With r2SCAN on r2SCAN+rVV10 geometries, we obtain for Sc on the Zn site at the 180° domain boundary on the (213̄0) plane in wurtzite ZnO (array of kinks spaced 2.5 cells apart on an IDB*, wall moves as the kinks move, defect of charge +1, wall area 89 Å²/defect) (remark: not checked against measurements; uncorrected for its images' field, which can attract the wall) a binding energy of the defect to the domain wall, positive for attraction of 0.061 eV and a magnitude of the defect energy difference between the two domains of 0.000 eV.
With LDA on r2SCAN+rVV10 geometries, we obtain for Nb_Hf at the 180° domain wall on (100) in polar orthorhombic HfO₂ (space group Pca2_1) (reversed tetragonal distortion with in-register polar layers, q = +1, site (0, 0, 0) of the nonpolar parent cell, 51 Å² of wall per defect) (remark: not checked against measurements; uncorrected for its images' field, which can attract the wall) a binding energy of the defect to the domain wall, positive for attraction of 0.093 eV and a magnitude of the defect energy difference between the two domains of 0.002 eV.
With r2SCAN+rVV10, we obtain for the Mg-for-Al and O-for-N co-substitution pair at the (101̄0) 180° domain wall of wurtzite-structure AlN (IDB* (zigzag) domain wall, defect charge 0, positions (0.333, 0.667, 0) and (-0.333, 0.333, 0) in units of the non-polar parent lattice vectors, 185 Å² of wall per defect) (remark: not checked against measurements) a binding energy of the defect to the domain wall, positive for attraction of 0.220 eV and a magnitude of the defect energy difference between the two domains of 0.000 eV.
With HSE06 on r2SCAN+rVV10 geometries, we obtain for an oxygen vacancy located in the (112̄0) 180° domain wall of wurtzite-structure ZnO (armchair IDB, charge state q = 0, defect coverage of 1 per 116 Å² of domain wall) (remark: not checked against measurements) a binding energy of the defect to the domain wall, positive for attraction of 0.112 eV and a magnitude of the defect energy difference between the two domains of 0.000 eV.
Calculations on tetragonal PbTiO₃:N (N_O at a head-to-tail 90° DW, wall plane (101)) (q = -1, defect at (x, y, z) = (0.5, 0, 0.5) in the nonpolar parent cell, 1 defect/89 Å² of DW) with r2SCAN+rVV10 (remark: not checked against measurements; the periodic cell distorts the wall's potential step; uncorrected for its images' field, which can attract the wall) yield a binding energy of the defect to the domain wall, positive for attraction of 0.054 eV and a magnitude of the defect energy difference between the two domains of 0.000 eV.
With PBEsol on r2SCAN+rVV10 geometries, we obtain for Si_Hf at the 180° domain wall on (010) in polar orthorhombic HfO₂ (space group Pca2_1) (tetragonal pattern not reversed, polar layers in register, biaxially strained -2% across the polar axis, charge 0, defect at (0, 0, 0) of the non-polar parent's unit cell, 52 Å² of wall per defect) (remark: not checked against measurements; the wall slides freely from some places; the wall is held partway through a step, so it depends on the defects' spacing) a binding energy of the defect to the domain wall, positive for attraction of 0.640 eV.
Calculations on substitutional Sc on the Al site with a paired N vacancy at the 180° domain boundary on the (213̄0) plane in wurtzite AlN (kinked IDB*, kink spacing 2½ cells, migrating by kink motion, charge state +1, defect at fractional coordinates (0.333, 0.667, 0) and (-0.333, 0.333, 0) of the nonpolar parent cell, one defect per 123 Å² of wall) with r2SCAN on r2SCAN+rVV10 geometries (remark: not checked against measurements; uncorrected for its images' field, which can attract the wall) yield a binding energy of the defect to the domain wall, positive for attraction of 0.345 eV and a magnitude of the defect energy difference between the two domains of 0.000 eV.
Calculations on Lu on the Al site at the 180° domain boundary on the (101̄0) plane in wurtzite AlN (zigzag inversion domain boundary (IDB*), charge state q = 0, one defect per 185 Å² of wall) with r2SCAN on r2SCAN+rVV10 geometries (remark: not checked against measurements) yield a binding energy of the defect to the domain wall, positive for attraction of 0.039 eV and a magnitude of the defect energy difference between the two domains of 0.000 eV.
Calculations on Si in place of Hf at the 180° domain wall on (010) in polar orthorhombic (Pca21) Hf0.5Zr0.5O2 (with the tetragonal pattern kept and the polar layers in register, cations ordered in planes that alternate along c, at -1% biaxial strain across the polar axis, charge 0, defect at (0, 0, 0) of the non-polar parent's cell, one defect per 53 Å² of wall) with r2SCAN+rVV10 (remark: not checked against measurements; the wall slides freely from some places; the wall is held partway through a step, so it depends on the defects' spacing) yield a binding energy of the defect to the domain wall, positive for attraction of 0.931 eV.
Calculations on a vacancy of O at the 180° domain wall on (010) in polar orthorhombic (Pca21) Hf0.5Zr0.5O2 (with the tetragonal pattern kept and the polar layers in register, cations ordered in planes that alternate along c, at -2% biaxial strain across the polar axis, charge 0, defect at (0.25, 0.75, 0.25) of the non-polar parent's cell, 3-fold O site, one defect per 53 Å² of wall) with LDA on r2SCAN+rVV10 geometries (remark: not checked against measurements) yield a binding energy of the defect to the domain wall, positive for attraction of 0.063 eV and a magnitude of the defect energy difference between the two domains of 0.001 eV.